1. KBaGaTeO6 [F-43m, No. 216]: r2SCAN ρ 6.27 g/cm3, signed distance to the hull of all other phases (positive above) 78 meV per atom, cohesive energy per atom 4.42 eV per atom
2. BaZn3S4 [P3121, No. 152]: r2SCAN+rVV10 ρ 4.29 g/cm3, signed distance to the hull of all other phases (positive above) 42 meV per atom, cohesive energy per atom 3.74 eV per atom
3. HgTiS2 [R-3m]: r2SCAN ρ 5.63 g/cm3, cohesive energy per atom 3.87 eV per atom, N(EF) 0.291 per eV per atom
4. CsRh6Te2 [P4/mmm]: r2SCAN+rVV10 ρ 8.94 g/cm3, signed distance to the hull of all other phases (positive above) 87 meV per atom, cohesive energy per atom 4.78 eV per atom, N(EF) 0.77 per eV per atom
5. CuUO3Cl [Imma, No. 74]: r2SCAN+rVV10 ρ 6.00 g/cm3, signed distance to the hull of all other phases (positive above) 102 meV per atom, cohesive energy per atom 5.63 eV per atom
6. Sr16LaZr7O32 [P-1, No. 2]: r2SCAN0 ρ 5.12 g/cm3
7. Li3LaPt2In2 [R-3m, No. 166]: r2SCAN ρ 8.05 g/cm3, cohesive energy per atom 3.81 eV per atom, N(EF) 0.529 per eV per atom
8. Y2Ti(AsF6)4F6 [P-1, No. 2]: r2SCAN ρ 3.51 g/cm3, signed distance to the hull of all other phases (positive above) 2 meV per atom, cohesive energy per atom 4.28 eV per atom
9. NaBiCu23As7S32 [P-42m, No. 111]: HSEsol ρ 4.61 g/cm3, signed distance to the hull of all other phases (positive above) 26 meV per atom
10. Sn5As6 [P-3m1, No. 164]: r2SCAN ρ 5.93 g/cm3, signed distance to the hull of all other phases (positive above) 128 meV per atom, cohesive energy per atom 2.99 eV per atom, N(EF) 0.35 per eV per atom
11. Ta3Cd2C2 [R-3m, No. 166]: r2SCAN ρ 12.53 g/cm3, cohesive energy per atom 6.32 eV per atom, N(EF) 0.437 per eV per atom
12. BaLaAg10 [Pmmm]: r2SCAN ρ 8.54 g/cm3, signed distance to the hull of all other phases (positive above) 21 meV per atom, cohesive energy per atom 3.05 eV per atom, N(EF) 0.47 per eV per atom